Calculated properties

When IrRh (space group P-3m1) is calculated with PBEsol, the electronic DOS in a window of about ±0.2 eV centered on the Fermi energy is 1.427 states/eV per atom. We ran LDA on La1 Zn1 (space group Pm-3m, no. 221) and found that its electronic DOS in a window of about ±0.2 eV centered on the Fermi energy is 0.971 states/eV per atom and its ⟨vF⟩ is 4.679 10⁵ m/s. We ran PBEsol on dhcp Fe (remark: doubtful) and found that its electronic DOS in a window of about ±0.2 eV centered on the Fermi energy is 1.610 states/eV per atom and its ⟨vF⟩ is 2.861 10⁵ m/s. When Ge2 Te5 Ti2 (space group P-3m1, no. 164) is calculated with rev-vdW-DF2, the electronic DOS in a window of about ±0.2 eV centered on the Fermi energy is 0.734 states/eV per atom. When Ir1 Ru1 (space group P-6m2, no. 187) (-2.4% biaxial strain in the (0001) plane) is calculated with TPSS, the electronic DOS in a window of about ±0.2 eV centered on the Fermi energy is 0.977 states/eV per atom and the ⟨vF⟩ is 5.331 10⁵ m/s. We ran r2SCAN on Br2 Mo1 P2 W1 (space group P-6m2, no. 187) and found that its electronic DOS in a window of about ±0.2 eV centered on the Fermi energy is 1.025 states/eV per atom. We ran WC on RuCuGa (space group I4mm) (on the lattice of RuCuAl) and found that its electronic DOS in a window of about ±0.2 eV centered on the Fermi energy is 0.955 states/eV per atom and its ⟨vF⟩ is 2.989 10⁵ m/s. We ran BLYP on Co1 Ni2 Pd1 (space group F-43m, no. 216) and found that its electronic DOS in a window of about ±0.2 eV centered on the Fermi energy is 1.375 states/eV per atom, its ⟨vF⟩ is 2.175 10⁵ m/s, its spin polarization near the Fermi level is -78.20 % and its largest atomic spin magnetic moment is 1.962 μ_B. When face-centered cubic Ti is calculated with PBE, the electronic DOS in a window of about ±0.2 eV centered on the Fermi energy is 1.629 states/eV per atom and the ⟨vF⟩ is 3.583 10⁵ m/s. When Ba2 F3 N3 Rh2 (space group Fmm2, no. 42) is calculated with LDA, the electronic DOS in a window of about ±0.2 eV centered on the Fermi energy is 0.422 states/eV per atom. We ran PBEsol on Ga3 Ta1 (space group I4/mmm, no. 139) and found that its electronic DOS in a window of about ±0.2 eV centered on the Fermi energy is 0.194 states/eV per atom, its ⟨vF⟩ is 3.754 10⁵ m/s, its unscreened plasma frequency along c is 2.643 eV, its product of resistivity and electron mean free path, averaged over directions is 37.52 10⁻¹⁶ Ω m², its resistivity–mean free path product in the basal plane is 41.35 10⁻¹⁶ Ω m² and its c-axis resistivity–mean free path product is 31.66 10⁻¹⁶ Ω m². When Al1 Bi3 Sc2 (space group P-6m2, no. 187) is calculated with PBE, the electronic DOS in a window of about ±0.2 eV centered on the Fermi energy is 0.357 states/eV per atom.